[r²SCAN molecular dynamics] F/Si(100)-(2×1) (two F per dimer, one on each atom), one impact of a neutral 50 eV Ar atom, off-normal angle 75°, line of incidence missing F at 1.5 Å above the top by 0.63 Å and F at 1.5 Å above the top by 1.83 Å, substrate at 0 K, z measured downward from the highest host atom, z < 0 above (remark: one trajectory, not a mean): projectile d_NN (t = 25.9 fs) = 3.02 Å, projectile d_NN (t = 30.1 fs) = 2.90 Å, projectile d_NN (t = 51.1 fs) = 2.27 Å, projectile d_NN (t = 60 fs) = 1.41 Å, projectile d_NN (t = 72.9 fs) = 2.56 Å, projectile d_NN (t = 111.2 fs) = 3.28 Å
[r²SCAN molecular dynamics] adsorbate-free Si0.5Ge0.5(100) with p(2×2) dimer buckling, one impact of a neutral 35 eV Ar atom, projectile launched perpendicular to the surface, aimed to miss top-layer germanium by 0.80 Å and germanium 1.5 Å deep by 1.81 Å, 0 K substrate, depths taken from the highest host atom, negative above it (remark: one trajectory, not a mean): projectile d_NN (t = 1 fs) = 3.85 Å, projectile d_NN (t = 6 fs) = 3.22 Å, projectile d_NN (t = 11 fs) = 2.60 Å, projectile d_NN (t = 16.2 fs) = 2.01 Å, projectile d_NN (t = 21.8 fs) = 1.54 Å, projectile d_NN (t = 23.1 fs) = 1.49 Å